DFT results

r²SCAN gives Co2SnGe in P21/c a bulk modulus B of 145 GPa.
r2SCAN+U+rVV10 predicts that Fe<sub>3</sub>O<sub>3</sub>(OH)<sub>3</sub>·H<sub>2</sub>O in No. 4 has a bulk modulus B of 120 GPa.
r²SCAN predicts that Ta<sub>2</sub>Mo<sub>2</sub>C<sub>3</sub> in No. 166 has a bulk modulus B of 301 GPa.
r²SCAN gives CsFe2P4 in I4/mmm a bulk modulus B of 65 GPa.
GGA-PBEsol gives L21 Fe<sub>2</sub>VGe a bulk modulus B of 236 GPa.
r²SCAN gives KLi<sub>2</sub>BaNb<sub>2</sub>As<sub>4</sub> in No. 115 a bulk modulus B of 33 GPa.
r2SCAN+rVV10 gives HgSe in No. 62 a bulk modulus B of 23 GPa. In experiments on HgSe (zincblende, F-43m), the bulk modulus is 50 GPa.
r²SCAN predicts that LiAlTiO4 in Imma has a bulk modulus B of 153 GPa.
r²SCAN predicts that NbMn<sub>4</sub>Al<sub>8</sub> in No. 139 has a bulk modulus B of 111 GPa.
r2SCAN+rVV10 predicts that BiGeTe<sub>3</sub> in No. 148 has a bulk modulus B of 24 GPa.
r2SCAN+U gives Bi<sub>6</sub>Fe<sub>4</sub>O<sub>15</sub> in No. 1 a bulk modulus B of 61 GPa.
r²SCAN predicts that zinc-blende ZnS in No. 216 has a bulk modulus B of 79 GPa. Experimentally, it has a bulk modulus of 77.1 GPa (cubic).
r²SCAN predicts that Sc<sub>2</sub>Be<sub>3</sub>SiC<sub>4</sub> in No. 164 has a bulk modulus B of 200 GPa.
r2SCAN+U predicts that Cu<sub>3</sub>FeGaRh<sub>3</sub>O<sub>9</sub> in No. 156 has a bulk modulus B of 190 GPa.
GGA-PBEsol gives CoZn2Sn in P42/mnm a bulk modulus B of 99 GPa.
r²SCAN predicts that AlPO<sub>4</sub> in No. 14 has a bulk modulus B of 134 GPa. When AlPO4 (phase not stated) is measured, the bulk modulus is 36 GPa.
r²SCAN gives SrPb(SeO<sub>4</sub>)<sub>2</sub> in No. 82 a bulk modulus B of 78 GPa.
r²SCAN predicts that SrGa<sub>2</sub>GeSiO<sub>8</sub> in No. 2 has a bulk modulus B of 77 GPa.
r²SCAN predicts that In<sub>4</sub>AsS<sub>3</sub> in No. 139 has a bulk modulus B of 69 GPa.
r2SCAN+U gives HfV(BO<sub>3</sub>)<sub>2</sub> in No. 148 a bulk modulus B of 161 GPa.
r2SCAN+U gives CuTiO<sub>3</sub> in No. 1 a bulk modulus B of 198 GPa.
r²SCAN predicts that Cu<sub>2</sub>MgSiTeSe<sub>3</sub> in No. 8 has a bulk modulus B of 62 GPa.
r2SCAN+U gives CuSiO<sub>3</sub> in No. 11 a bulk modulus B of 75 GPa.
r²SCAN predicts that YTh<sub>2</sub>O<sub>2</sub>Se<sub>3</sub> in No. 139 has a bulk modulus B of 89 GPa.
r²SCAN gives ScOsO<sub>4</sub> in No. 18 a bulk modulus B of 213 GPa.
r²SCAN predicts that ScPdAs in No. 62 has a bulk modulus B of 131 GPa.
r2SCAN+rVV10 predicts that NiAs-type RhBi in P63/mmc has a bulk modulus B of 135 GPa.
r²SCAN predicts that CaSc2O4 in Fd-3m has a bulk modulus B of 145 GPa.
r²SCAN predicts that Mn<sub>3</sub>GeN in No. 63 has a bulk modulus B of 80 GPa.
r²SCAN predicts that TaNb2O8 in P-1 has a bulk modulus B of 174 GPa.
r²SCAN gives Mg<sub>4</sub>Co<sub>2</sub>Pd<sub>5</sub>Sb<sub>4</sub> in No. 111 a bulk modulus B of 101 GPa.
GGA-PBEsol predicts that Zn<sub>2</sub>SiO<sub>4</sub>-III has a bulk modulus B of 83 GPa.